amorphous In-Ga-Zn oxide (In:Ga:Zn = 1:4:1), Ga atom (neighbours O at 1.83, 1.86, 1.88 and 1.90 Å; nearest metal Zn at 2.84 Å; 4.01 Å from the defect) at an O vacancy (charge +1; the missing O was bonded to 3 Ga; nearest metals Ga at 1.6 Å, Ga at 1.8 Å, Ga at 2.4 Å, Ga at 3.6 Å and Ga at 3.7 Å) / HSE06 on r²SCAN geometries (remark: a learned potential made the glass; this form is never the stable one in HSE06) / l = 0 component of the spin population in the atom's PAW augmentation sphere 0.003 electrons / p-projected spin density integrated over the atomic PAW sphere 0.005 electrons / d-orbital spin population in the atom's PAW sphere 0.002 electrons
non-crystalline In–Ga–Zn oxide with [In]:[Ga]:[Zn] = 1:3:2, Ga atom (neighbours O at 1.83, 1.85, 1.95 and 1.96 Å; nearest metal Zn at 2.91 Å; 7.13 Å from the defect) at an O vacancy holding one H (charge 0; as H on metal; the missing O was bonded to 2 Ga and 1 Zn; nearest metals Ga at 1.9 Å, Zn at 1.9 Å, Ga at 2.5 Å, Ga at 3.2 Å and In at 3.4 Å) / DFT-r2SCAN (remark: a learned potential made the glass; this form is never the stable one in HSE06) / l = 0 component of the spin population in the atom's PAW augmentation sphere 0.002 electrons / p-projected spin density integrated over the atomic PAW sphere 0.002 electrons / d-orbital spin population in the atom's PAW sphere 0.000 electrons
a-GaZnO (Ga:Zn = 1:2), O atom (neighbours Ga at 1.93 Å (which has 3 O), Zn at 1.99 Å (4 O), Zn at 2.00 Å (4 O), Zn at 2.08 Å (3 O); 2.46 Å from the defect) at an O vacancy holding one H (charge 0; as H on metal; the missing O was bonded to 1 Ga and 3 Zn; nearest metals Zn at 1.7 Å, Zn at 1.9 Å, Zn at 2.3 Å, Ga at 2.7 Å and Zn at 3.3 Å) / DFT-r2SCAN (remark: a learned potential made the glass; this form is never the stable one in HSE06) / l = 0 component of the spin population in the atom's PAW augmentation sphere 0.008 electrons / p-projected spin density integrated over the atomic PAW sphere 0.055 electrons
amorphous InGaZnO4 (cooled at 3 K/ps), H atom (neighbours Zn at 1.81 Å (which has 4 O), Zn at 1.88 Å (4 O); nearest O at 2.45 and 2.47 Å) with the most spin in its sphere at interstitial H (charge 0; as H on metal; nearest metals Zn at 1.8 Å, Zn at 1.9 Å, In at 2.5 Å, Ga at 2.8 Å and Zn at 3.4 Å) / HSE06 on r²SCAN geometries (remark: a learned potential made the glass; the structure isn't a minimum in HSE06; this form is never the stable one in HSE06) / l = 0 component of the spin population in the atom's PAW augmentation sphere 0.246 electrons